## orthorhombic GaSi$_3$Sr$_4$ (space group Pmm2, orthorhombic), germanium replacing silicon (GeSi) (site 1 of 3), site fraction 1/12
HSE results
density of states within about 0.4 eV of the Fermi level: 0.256 states/eV per atom

## SrZn2F6 (space group P-31m)
HISS results
computed band gap: 8.20 eV

## cubic Bi$_2$Ni$_3$Se$_2$ (space group I2$_1$3, cubic), tellurium replacing selenium (TeSe), site fraction 1/8
SevenNet-l3i5 (machine-learned potential) results
substitution energy: 0.00 eV

## Mn3CdGe2 (space group P6/mmm)
MACE-MPA-0 (machine-learned potential) results
remark: doubtful: it relaxed to a cell whose proportions differ from the given one's by over 8%
volume: 16.9 Å³/atom

## PbSeTeZn, free-standing 2D crystal
r²SCAN results
remark: doubtful
ionization energy: 5.87 eV

## Zr6GeSb2 (space group P31m)
OFR2 results
density of states within about 0.4 eV of the Fermi level: 0.612 states/eV per atom

## (11-20) hexagonal CFFrO$_3$Pb surface (space group P-6m2, hexagonal), 13.5 Å thin film
r2SCAN+rVV10 results
ionization energy: 5.65 eV

## α-cesium tetraiodocadmate (space group P2$_1$/m, monoclinic), calcium replacing cadmium (CaCd), site fraction 1/4
r²SCAN results
lattice constant a: 8.218 Å
lattice constant b: 8.501 Å
lattice constant c: 11.03 Å
mean distance from the doped site to its 4 nearest neighbours: 2.959 Å
change in volume per atom: 2.146 %

## monoclinic Ge$_3$Ni$_4$Si$_5$Ti$_4$ (space group Pm, monoclinic), cobalt replacing nickel (CoNi) (site 1 of 4), site fraction 1/8
GGA-PBEsol results
substitution energy: 0.04 eV

## delta-AuSn (space group P63/mmc), V substituting for Au, 1 in 16
GGA-PBEsol results
spin polarisation near the Fermi level: 6.47 %
largest spin moment on one atom: 1.975 μB

## chalcopyrite silver aluminum telluride, chromium replacing silver (CrAg), site fraction 1/8
r2SCAN+rVV10 results
net spin moment of the cell: 5 μB
largest spin moment on one atom: 4.209 μB

## HfRh4Zn2Ga (space group P4/mmm), neutral Hf-on-Rh antisite, 32-atom cell
GGA-PBEsol results
density of states within about 0.4 eV of the Fermi level: 0.304 states/eV per atom

## Na3Ba3SbBi2 (space group P31m), Rb substituting for Ba, 1 in 9
GGA-PBEsol results
substitution energy: 1.69 eV

## orthorhombic ordered Sn$_{0.1}$Ge$_{0.2}$Si$_{0.7}$ (space group Imm2, orthorhombic), neutral vacancy on the germanium sublattice (VGe) (next to 2 Si and 2 Sn), 50 atoms per supercell
r²SCAN results
mean outward shift of the defect site's first shell of neighbours: -0.279 Å
largest shift of a host atom: 0.488 Å

## cubic magnesium orthosilicate (space group Fd-3m, cubic), lutetium replacing magnesium (LuMg), site fraction 1/8
HISS results
remark: doubtful: differences from other cells or methods may come from unequal k-meshes, smearings or other settings
largest spin moment on one atom: 0.208 μB

## monoclinic As$_2$Ca$_4$CdMgP$_2$ (space group Cm, monoclinic)
GLLB-SC results
hole mass (harmonic mean over directions): 0.421 m_e

## Ca2RuAlO6 (space group Fm-3m)
GGA-PBEsol results
remark: not the ground state; doubtful
volume: 10.7 Å³/atom

## MnAl3, (100) film, about 9 Å thick, with In for the outermost Al
GGA-PBEsol results
net moment: 0.16 μB/atom

## δ-tungsten mononitride, fluorine replacing nitrogen (FN), 25% F substitution
GGA-PBEsol results
density of states within about 0.4 eV of the Fermi level: 0.438 states/eV per atom

## RbKAuSb (space group Amm2), Pb substituting for Au, 1 in 8
r²SCAN results
net spin moment of the cell: 1 μB
largest spin moment on one atom: 0.252 μB

## PrSF (space group P4/nmm), (100) surface, 5.8 Å film
HSEsol results
computed band gap: 2.60 eV
observed: bulk PrSF (tetragonal, PbFCl type, P4/nmm): optical gap = 2.6 eV (diffuse reflectance)

## orthorhombic BiSbSc$_2$ (space group Pbcm, orthorhombic)
GGA-PBEsol results
computed band gap: 0.00 eV

## PdSe$_6$WZr, free-standing 2D crystal
r²SCAN results
remark: doubtful
work function: 5.65 eV

## BaTiO3 (space group Amm2), Ni substituting for Ti, 1 in 8
GGA-PBEsol results
remark: doubtful: the cell isn't fully relaxed
computed widest gap near the Fermi level: 0.824 eV
computed gap between filled and empty levels: 0.454 eV
observed: undoped BaTiO3 (tetragonal, P4mm): band gap = 3.3 eV

## trigonal Ga$_3$O$_{14}$SbSi$_2$Sr$_3$ (space group P321, trigonal), cadmium replacing gallium (CdGa), 16.7% Cd substitution
N12 results
net spin moment of the cell: 1 μB
largest spin moment on one atom: 0.201 μB

## Sr6AsPSb2 (space group Pmm2)
HSE results
volume: 35.0 Å³/atom

## cubic Mo$_6$PbRh (space group Pm-3, cubic)
MS-PBEl results
density of states within about 0.4 eV of the Fermi level: 0.824 states/eV per atom

## trigonal silver aluminum sulfide (space group P3m1, trigonal), niobium replacing silver (NbAg), site fraction 1/9
PET-OMat-S (machine-learned potential) results
substitution energy: 1.32 eV

## hexagonal CoCuP$_2$Sr$_2$ (space group P-6m2, hexagonal), neutral phosphorus antisite on the copper site (PCu), 24 atoms per supercell
PBEsol+DMFT results
largest lasting moment of a d shell in the paramagnet: 0.827 μB
largest instantaneous moment of a d shell: 1.522 μB

## (1 0 1) tetragonal Al$_5$Ni$_4$Rh surface (space group P4/mmm, tetragonal), 8.5 Å thin film
SG4 results
density of states within about 0.2 eV of the Fermi level: 0.480 states/eV per atom

## monoclinic GaIn$_5$P$_4$Sb$_2$ (space group Pm, monoclinic), lead replacing indium (PbIn) (site 1 of 5), site fraction 1/10
WC results
remark: doubtful: it includes the strain energy of another functional's geometry
substitution energy: 1.24 eV

## cubic Ge$_6$Hf$_4$Ru$_7$ (space group Im-3m, cubic), neutral ruthenium antisite on the hafnium site (RuHf), 34 atoms per supercell
HSE results
density of states within about 0.4 eV of the Fermi level: 0.283 states/eV per atom